Task: estimate the r²SCAN+rVV10 result for a monoclinic TaAs2 (20-1)/ferroelectric orthorhombic HfO2 (100) stack.
Answer: shortest distance across 1.96 Å and interface dipole 0.52 eV

Task: estimate the r²SCAN+rVV10 result for monolayer HfS2 on Ag(110).
Answer: unrelaxed work of separation 0.826 J/m², spacing 2.342 Å, work function of the contact 4.115 eV and change of vacuum level on adding the sheet 0.919 eV

Task: estimate the r²SCAN+rVV10 result for a hexagonal Li3As (0001)/cubic ZnS (110) stack.
Answer: work of separation 0.60 J/m², shortest distance across 2.24 Å and interface dipole -1.74 eV

Task: estimate the r²SCAN+rVV10 result for Pm-3m ThTe(100) on F-43m LiAlSi(110).
Answer: shortest distance across 2.91 Å and interface dipole 0.40 eV